Cu3Pt (space group Fm-3m) by r2SCAN -> atomic volume 12.6 A^3/atom